DFT results

crystal & space group & functional & theoretical E$_{g}$ [eV] \\
\hline
Cs$_{2}$LiAgThO$_{4}$ & Cm & DFT-HSE06 & 3.74 \\